DFT results

Formula	Space group	Case	Method	Remark	Result
otherwise H-covered Si(001)-2×1	-	band of the Si-C stretch of CH3 bonded to Si (one mode per cell) at the reacting site after the step SiH3CH3(g) → SiH3* + CH3* (at the two atoms of one dimer (bare Si and bare Ge)), 2.4 nm² cell	r2SCAN+rVV10	not checked against measurements; the product may have lower forms	infrared intensity (per cell, field normal to the surface) 3.1 km/mol
NbSi2	P6222	C40 structure, in shear on (0001) along [01-10], other stresses relaxed	r²SCAN	-	volume change (at 24.5% shear strain) 1.7 %
a single Ta adatom at a close-packed step of Pt(100)	-	-	transition-state theory on RPBE with r2SCAN+rVV10's prefactor	the same calculation in r2SCAN+rVV10 missed its lab check on barriers; the adatom is metastable, as it's lower once it enters or rearranges the surface; the prefactor is assumed, and may be tenfold off; only a scale, as the barrier is under 3 kT	rate per path of descending the step by exchange (250 °C) 1.4e+11 s⁻¹; rate per path of descending the step by exchange (400 °C) 2.7e+11 s⁻¹
hexagonal La₂O₃	P3̄m1, no. 164	nickel substituting for lanthanum (Ni_La), charge 0, spin 3/2, about C3v symmetry, nucleus: O with 1 Ni at 1.86 Å and 3 La at 2.53 to 2.59 Å, 1.86 Å from the atom with the most spin, mean of 3 alike	HSE	-	net p spin on the atom (in its PAW sphere) 0.199 electrons
bare anatase-phase TiO₂ (101) substrate	-	surface Ti atom (bonded to 5 O, and to F of the adsorbate; 0.6 Å below the adsorbate-free surface's top heavy atom) beside reacted SiF4 (split into F3Si (on O and Ti) and F (on Ti)), areal coverage of 0.86 per square nanometer	PBEsol ΔSCF on r2SCAN+rVV10 geometries	its lab check passed, but had no case like this; its calibration, in a metal, may not carry over; other products may be lower; less sure, as electrons probably drifted into a level that the hole pulls down; less sure for a transition metal in a compound	core-level Ti 2p3/2 binding energy (from the vacuum level of the adsorbate-free surface, calibrated to one measured line) 463.45 eV
4H-SiC	P6₃mc, no. 186	aluminum–scandium complex (Al_Si–Sc_Si), 4H polytype, charge -1, spin 1/2, on the hexagonal site of Si and the quasi-cubic site of Si, about Cs symmetry, nucleus: Si with 4 C at 1.85 to 1.91 Å, 3.36 Å from the atom with the most spin, mean of 2 alike	DD-PBE0 on HSE06 geometries	-	net spin on the atom (in its Voronoi cell) -0.001 electrons
clean Si(001)-2×1	-	neutral S atom on Si's site, 2.36 nm² cell	RPBE//r2SCAN+rVV10	r2SCAN+rVV10 missed its lab check; its electronic state is in doubt; the reference's carrier lies at the surface, so it depends on that one's depth	segregation energy from the ninth atomic layer to the third atomic layer (under a dimer row) (negative if favourable) -0.99 eV; segregation energy from the ninth atomic layer to the fourth atomic layer (between the dimer rows) (negative if favourable) -0.23 eV
non-crystalline HfO₂ carrying 6.7 OH per nm² of surface	-	surface O atom (bonded to Hf, and to Si of the adsorbate; accepting an H bond from O; 1.0 Å below the adsorbate-free surface's top heavy atom) beside reacted SiI4 (split into I3Si (on O) and I (on Hf)), areal coverage of 0.84 per square nanometer	r2SCAN ΔSCF on r2SCAN+rVV10 geometries	its lab check passed, but had no case like this; one small patch, and a learned potential made the glass; other products may be lower	core-level O 1s binding energy (from the vacuum level of the adsorbate-free surface, calibrated to one measured line) 535.79 eV; core-level O 1s binding-energy shift (relative to the substrate's own line) 1.44 eV; initial-state part of the O 1s shift (relative to the substrate's own line) 1.03 eV; final-state (screening) part of the O 1s shift (relative to the substrate's own line) 0.41 eV
SiH₂I on Co/Si-terminated CoSi(100) in the presence of preadsorbed silicon (13.7 × 10¹⁴ atoms/cm²)	-	surface cell area 1.17 nm²	RPBE//rev-vdW-DF2	the same calculation in rev-vdW-DF2 missed its lab check on clean surfaces	formation energy (against SiH4(g), HI(g) and H2(g)) -1.17 eV; change in adsorption energy from the clean surface (positive if weaker) 0.61 eV
alpha-Al2O3	R-3c	C on O's site next to Y on Al's site, charge +1, spin 1/2, about C1 symmetry, nucleus: O with 4 Al at 1.84 to 1.99 Å, 2.49 Å from the atom with the most spin	HSE	a lower, rearranged state exists	principal ¹⁷O hyperfine value (smallest in size) -12.4 MHz; principal ¹⁷O hyperfine value (middle in size) -12.5 MHz; principal ¹⁷O hyperfine value (largest in size) -43.2 MHz; core-polarization part of the isotropic ¹⁷O hyperfine coupling 8.07 MHz
formation of the [Sn(C₆H₄O₂)(OH)₃(H₂O)]⁻ anion by H⁺ release from aqueous [Sn(C₆H₄O₂)(OH)₂(H₂O)₂]	-	ligand, in any protonation state: catecholate	ωB97M-V/SMD//B3LYP-D4 with no outer waters and a literature proton hydration energy	this method missed its lab check; the method's mean absolute error on like measurements is 4.1 log units	pKa at 25 °C 0.8; standard Gibbs energy of reaction at 25 °C 4.8 kJ/mol
zinc-blende SiGe	F-43m	Cr on Si's site, an ordered alloy, charge 0, spin 1, about Td symmetry, nucleus: Si with 4 Ge at 2.40 Å, 7.86 Å from the atom with the most spin, mean of 12 alike	r2SCAN on HSE06 geometries	may be spin-contaminated	net spin on the atom (in its Voronoi cell) -0.009 electrons
amorphous gallium zinc oxide with an atomic Ga:Zn ratio of 1:5	-	Zn atom (bonded to 4 O; 3.49 Å from the defect) at an O vacancy holding one H (charge -1; as H on metal; the missing O was bonded to 4 Zn; nearest metals Zn at 1.6 Å, Zn at 1.8 Å, Zn at 1.8 Å, Zn at 2.5 Å and Zn at 3.4 Å)	LAK on r2SCAN geometries	such values missed their lab check; a learned potential made the glass; metals trap two of the electrons, and in HSE06 such forms are almost never as stable as charge +1	quadrupole coupling C_Q of ⁶⁷Zn -15.5 MHz
additional B atom in a-TiSi	-	averaged over the simulated samples, no tunneling contribution	r2SCAN + harmonic transition-state theory	not checked against measurements; the chain of hops may not join up in DFT; for H in metallic glasses such barriers are mostly above the measured ones; a learned potential made the glass; may be off by several orders of magnitude	log10 of the diffusivity in m²/s (25 °C) -42.8; log10 of the diffusivity in m²/s (100 °C) -35.5; log10 of the diffusivity in m²/s (400 °C) -22.6
Co	Fm3̄m, no. 225	(3 1̄ 1) facet, miscut from (100), without reconstruction	LDA on rescaled PBEsol geometries	not checked against measurements	surface energy 3.24 J/m2
Al(CH₃)₂Cl* dissociation to Al(CH₃)₂* + Cl* on the (110) face of Al-terminated Al₃Ta carrying 8.6 CH₃O per nm²	-	surface cell area 1.4 nm²	r2SCAN+rVV10//rev-vdW-DF2	the same calculation in rev-vdW-DF2 missed its lab check on clean surfaces' barriers; an adsorbed state may be short-lived; the layer has a lower arrangement that the search missed; the saddle has no imaginary mode on a rigid slab; the surface itself rearranges; the layer rearranges into a higher form than its reference, and a lower one may exist	activation barrier from the adsorbed reactant 2.05 eV
α-cristobalite SiO₂(101) surface with 4.9 single silanol groups per nm²	-	loss peak (mostly the umbrella of CH3 bonded to Si) in the infrared difference spectrum (after less before, reacting groups only, field normal to the surface, 20 cm-1 line width) of the step O-SiMe3* + ZnEt2 → O-ZnEt* + SiMe3Et (earlier: SiMe3(NMe2) binds at O-H and loses NMe2 as HNMe2), cell area 1.6 nm²	r2SCAN+rVV10	not checked against measurements; the product may have lower forms	infrared intensity lost (per cell, as that of one line of the same height) 15 km/mol
clean GaN(101̄0) surface	-	surface N atom (bonded to H and 3 Ga; level with the adsorbate-free surface's top heavy atom) beside the adsorbed product of the step N2H4 → NHNH2* + H* (N2H4 dissociates at a bond to H), areal coverage of 1.01 per square nanometer	r2SCAN ΔSCF on r2SCAN+rVV10 geometries	its lab check passed, but had no case like this; the product may have lower forms	core-level N 1s binding energy (from the vacuum level of the adsorbate-free surface, calibrated to one measured line) 402.69 eV; core-level N 1s binding-energy shift (relative to the substrate's own line) 0.90 eV; initial-state part of the N 1s shift (relative to the substrate's own line) 0.18 eV; final-state (screening) part of the N 1s shift (relative to the substrate's own line) 0.72 eV
CO-covered Ir(100)	-	surface cell area 1.19 nm²	RPBE//rev-vdW-DF2	-	mean adsorption energy per adsorbate (negative if bound) (13.4 per nm²) -1.31 eV
O on N's site with added H near the interface of pseudomorphic Al0.25Ga0.75N on GaN(0001)	-	4.2 Å from the Al₀.₂₅Ga₀.₇₅N/Ga-face GaN(0001) interface (interface 1), on the GaN side	r²SCAN	one site in one model; a metastable level in HSE06; the passivant doesn't stay bonded at the defect; the same calculation in HSE06 missed its lab check	transition level above valence band of GaN (+1/0) 0.84 eV
gas-phase ligand exchange Ni(acac)2 + SiH₂I₂ → Ni(acac)I + SiH₂IOC(CH₃)(CHC(CH₃)(O))	-	acac: acetylacetonate	ωB97M-V//ωB97X-D3(BJ)	not checked against measurements; a ground state's spin is unsure	reaction enthalpy at 298 K 7.4 kJ/mol; Gibbs energy of reaction at 100 °C and 1 bar 2.7 kJ/mol; Gibbs energy of reaction at 200 °C and 1 bar 1.4 kJ/mol; Gibbs energy of reaction at 300 °C and 1 bar 0.2 kJ/mol; Gibbs energy of reaction at 400 °C and 1 bar -1.1 kJ/mol
Ti₅Si₃	P6₃/mcm, no. 193	interstitial osmium (Osᵢ)	r²SCAN	not checked against measurements; a lower, disordered structure isn't counted	solution energy (against bulk Os) 1.80 eV
16-formula-unit rock-salt MgO supercell with 4 Al_Mg and 2 V_Mg	-	space group C2/m, lowest-energy configuration sampled, fully relaxed at zero pressure	LDA	not checked against measurements	calculated band gap 5.16 eV
HCHO* → HCO* + H* on Ru(0001) precovered with 1.3 dmbd nm⁻²	-	1.59 nm² cell, dmbd: 2,3-dimethylbutadiene	rev-vdW-DF2	-	C-H distance in the transition state (breaking bond) 1.51 Å; magnitude of the transition state's imaginary frequency (rigid slab) 682 cm-1; net Bader charge on the adsorbate in the transition state -0.65 e; zero-point correction to the forward barrier -0.15 eV
beta-Ga2O3	C2/m	Fe on Ga's site next to Sn on Ga's site, charge +1, spin 5/2, on the Ga site with 6 O at a mean 2.00 Å and the Ga site with 6 O at a mean 2.00 Å, about C1 symmetry, nucleus: O with 3 Ga at 1.87 to 2.08 Å and 1 Fe at 2.12 Å, 2.12 Å from the atom with the most spin	HSE	-	isotropic ¹⁷O hyperfine coupling a -9.45 MHz; axial ¹⁷O hyperfine coupling b (A∥ = a + 2b) -2.64 MHz; quadrupole coupling eQVzz/h of ¹⁷O -2.49 MHz; field-gradient asymmetry η 0.39; net spin on the atom (in its Voronoi cell) 0.073 electrons; net s spin on the atom (in its PAW sphere) 0.006 electrons
Al2O3 on 4H-SiC(0001)	-	O vacancy (charge -1; spin moment 1 μB; 1.8 Å into the amorphous Al2O3 from the interface at the C face (000-1) of 4H-SiC; nearest its centre are Al at 1.2 Å, Al at 1.8 Å and Al at 2.0 Å) in a stack	PBEsol on HSE06 geometries	atoms' shifts narrowly missed their lab check; one small model of the interface	initial-state O 1s binding-energy shift caused by the defect (one atom 2.7 Å from the defect's centre) -0.25 eV; initial-state O 1s binding-energy shift caused by the defect (one atom 2.9 Å from the defect's centre) -0.58 eV; initial-state C 1s binding-energy shift caused by the defect (one atom 2.9 Å from the defect's centre) -0.43 eV; initial-state Al 2p binding-energy shift caused by the defect (one atom 3.0 Å from the defect's centre) -0.23 eV; initial-state O 1s binding-energy shift caused by the defect (one atom 3.1 Å from the defect's centre) -0.50 eV; initial-state Al 2p binding-energy shift caused by the defect (one atom 3.1 Å from the defect's centre) -0.33 eV
splitting of surface-bound HfNBr into surface-bound HfBr and one nitrogen adatom on the hafnium/nitrogen-terminated (100) face of HfN	-	-	RPBE//rev-vdW-DF2	this method puts whole depositions too far uphill	reaction energy (each species adsorbed separately) 2.85 eV
second intermediate in Si–O bond cleavage of Si(OH)F₂-OSiH₃ (SiO₂ cluster model) by H₃PO₄ in water	-	6 further explicit waters, etchant at 1 mol/L, associative path; at this point: adduct	B3LYP-D4/C-PCM	-	Si-O distance (bond to the leaving group) 1.930 Å
amorphous-phase GeSe₂	-	one CO2 molecule, at the migration bottleneck of one glass model, centred 2.62 Å from the nearest atom before gas insertion, tightest contact 2.85 Å from guest O to host Se	rev-vdW-DF2 on r2SCAN+rVV10 geometries	not checked against measurements; a learned potential made the glass; the top is approximate, as no saddle converged	barrier to permeation (highest point of the easiest path through the glass, relative to the free gas) 0.16 eV; barrier to diffusion (highest point of the easiest path through the glass, relative to the lowest site) 0.50 eV
amorphous oxide with a metal composition of In:Ga:Zn = 2:3:1	-	O atom (neighbours Zn at 1.98 Å (which has 4 O), In at 2.08 Å (4 O), Ga at 2.20 Å (4 O), In at 2.39 Å (6 O); 1.7 Å from the defect) at an O vacancy with one H 4.0 Å away (charge 0; as H on metal; the missing O was bonded to 2 In and 2 Ga; the metals nearest to the vacant site are In at 1.7 Å, Zn at 1.8 Å, Ga at 2.2 Å, Ga at 3.2 Å and Ga at 3.6 Å)	HSE06 on r2SCAN geometries	not checked against measurements; a learned potential made the glass; it may ionize in a larger cell; this form is never the stable one in HSE06	isotropic ¹⁷O hyperfine coupling -52.0 MHz; principal ¹⁷O hyperfine value (smallest in size) -33.5 MHz; principal ¹⁷O hyperfine value (middle in size) -33.7 MHz; principal ¹⁷O hyperfine value (largest in size) -88.8 MHz
gas-phase conversion of Sn(CH₃)₄ to Sn(CH₃)₃Br via protonolysis by HBr with release of CH₄	-	-	ωB97M-V//ωB97X-D3(BJ)	-	reaction enthalpy at 298 K -141.8 kJ/mol; Gibbs energy of reaction at 100 °C and 1 bar -142.3 kJ/mol; Gibbs energy of reaction at 200 °C and 1 bar -142.2 kJ/mol; Gibbs energy of reaction at 300 °C and 1 bar -141.8 kJ/mol; Gibbs energy of reaction at 400 °C and 1 bar -141.3 kJ/mol
the aqueous conversion of [Y(C2HO4)(H2O)6]²⁺ (square antiprismatic, singlet, ligand bound by 2 carboxyl O, protonated at carboxyl O) to [Y(C2HO4)(H2O)7]²⁺ (dodecahedral, singlet, ligand bound by 1 carboxyl O, protonated at carboxyl O)	-	balanced by liquid water; ligand, in any protonation state: oxalate	LC-ωPBE-D3(BJ)/SMD//B3LYP-D4 with no outer waters	not checked against measurements	standard Gibbs energy change at 25 °C 24.5 kJ/mol